According to PET-OMat-S (machine-learned potential), a neutral missing Fe atom (v_Fe) in Ca3FeN3 (P63/m) (28-atom simulation cell, with respect to the elemental phases) has a defect formation enthalpy ΔHf of 3.0 eV. At the r2SCAN level, a neutral missing Mo atom (v_Mo) in Ta3MoC2 (P3m1) (24-atom simulation cell, with respect to the elemental phases) shows a defect formation enthalpy ΔHf of 4.0 eV. According to r2SCAN+D3(BJ), a neutral Al antisite on the Ga site (Al_Ga) (site 1 of 3) in Ga3Al5N7P (P3m1) (48-atom simulation cell, with respect to the elemental phases) has a defect formation enthalpy ΔHf of -1.9 eV. According to PET-OMat-S (machine-learned potential), a neutral S vacancy (site 3 of 6) in CdZn7S6Te2 (P3m1) (48-atom cell, from the pure elements) has a defect formation enthalpy ΔHf of 3.3 eV. At the rev-vdW-DF2 level, a neutral H interstitial in Ca2Pd3Bi (R-3m) (24-atom cell, from the pure elements) (remark: doubtful: it includes the strain energy of another functional's geometry) shows a defect formation enthalpy ΔHf of -0.1 eV. At the MACE-MPA-0 (machine-learned potential) level, the neutral S self-interstitial (S_i) in Sc6Se5S (C2/m) (36-atom simulation cell, with respect to the elemental phases) shows a defect formation enthalpy ΔHf of 1.6 eV. At the PET-OMat-S (machine-learned potential) level, a neutral Pd-on-Sn antisite (site 2 of 3) in Sr2PdCu3Sn4 (P-4m2) (30-atom cell, from the pure elements) shows a defect formation enthalpy ΔHf of 0.2 eV. At the r2SCAN level, a neutral La vacancy in Mg3La3Ir2Au (P31m) (27-atom cell, from the pure elements) (remark: doubtful: it includes the strain energy of another functional's geometry) shows a defect formation enthalpy ΔHf of 3.0 eV. At the vdW-DF3-opt2 level, a neutral Pd vacancy (next to 10 Cu and 2 Pd) in Pd3Cu5 (Cmmm) (32-atom cell, Cu-rich) (remark: doubtful: it includes the strain energy of another functional's geometry) shows a defect formation enthalpy ΔHf of 1.3 eV. At the PBEsol level, a neutral O interstitial (O_i) in Hf2Se3Te (P2/m) (24-atom simulation cell, with respect to the elemental phases) (remark: doubtful: it includes the strain energy of another functional's geometry) shows a defect formation enthalpy ΔHf of -2.4 eV. According to HSE06, a neutral missing Ni atom (v_Ni) (4-fold site) in Ca2Ni3GaGe4 (P-4m2) (30-atom simulation cell, with respect to the elemental phases) (remark: doubtful: it includes the strain energy of another functional's geometry) has a defect formation enthalpy ΔHf of 0.9 eV. According to MACE-MPA-0 (machine-learned potential), a neutral Mg antisite on the Cu site (Mg_Cu) in MgIrCu2 (P4/mmm) (32-atom simulation cell, with respect to the elemental phases) has a defect formation enthalpy ΔHf of -0.2 eV. At the r2SCAN level, a neutral N vacancy (next to 4 Sc and 2 Ti) in Sc3TiN4 (Cmmm) (32-atom cell, from the pure elements) shows a defect formation enthalpy ΔHf of 4.0 eV. According to HSE06, a neutral Ca antisite on the Ti site (Ca_Ti) in CaTi2Ir2 (I4/mmm) (25-atom simulation cell, with respect to the elemental phases) (remark: doubtful: it includes the strain energy of another functional's geometry) has a defect formation enthalpy ΔHf of 2.2 eV. At the LDA level, a neutral Al vacancy in Zr6AlO (R-3) (32-atom cell, from the pure elements) (remark: doubtful: it includes the strain energy of another functional's geometry) shows a defect formation enthalpy ΔHf of 3.8 eV. According to PET-MAD-S 1.6 (machine-learned potential), a neutral Ti vacancy (site 2 of 2) in Ta5Ti3C8 (C222) (32-atom cell, from the pure elements) has a defect formation enthalpy ΔHf of 6.0 eV. According to r2SCAN, the neutral Sb self-interstitial (Sb_i) in MgLa2Ni3Sb4 (P-4m2) (30-atom simulation cell, with respect to the elemental phases) has a defect formation enthalpy ΔHf of 3.0 eV. At the PET-OMAD-S (machine-learned potential) level, a neutral missing Sb atom (v_Sb) in CaZnSbH (P3m1) (36-atom simulation cell, with respect to the elemental phases) shows a defect formation enthalpy ΔHf of 2.0 eV. According to HSE06+D3(BJ), a neutral Sn antisite on the Nb site (Sn_Nb) (site 2 of 2) in SnZrNb2S8 (P2/m) (24-atom simulation cell, with respect to the elemental phases) (remark: doubtful: it includes the strain energy of another functional's geometry) has a defect formation enthalpy ΔHf of 1.6 eV. According to BLYP, a neutral missing O atom (v_O) (site 3 of 3) in CaSnAs2O8 (C2/m) (48-atom simulation cell, with respect to the elemental phases) (remark: doubtful: it includes the strain energy of another functional's geometry) has a defect formation enthalpy ΔHf of 2.4 eV. At the LDA level, a neutral missing O atom (v_O) (site 3 of 3) in La3InO3 (C2/m) (28-atom simulation cell, with respect to the elemental phases) (remark: doubtful: it includes the strain energy of another functional's geometry) shows a defect formation enthalpy ΔHf of 6.4 eV. According to PBEsol, a neutral missing Cs atom (v_Cs) in CsICl6 (R-3m) (32-atom simulation cell, with respect to the elemental phases) has a defect formation enthalpy ΔHf of 5.4 eV. At the rev-vdW-DF2 level, a neutral Nb interstitial in Nb4InGaC2 (P-6m2) (32-atom cell, from the pure elements) (remark: doubtful: it includes the strain energy of another functional's geometry) shows a defect formation enthalpy ΔHf of 2.1 eV. At the r2SCAN+D3(BJ) level, a neutral missing Ti atom (v_Ti) (site 3 of 3) in TiCu2Al (P4mm) (48-atom simulation cell, with respect to the elemental phases) shows a defect formation enthalpy ΔHf of 3.4 eV.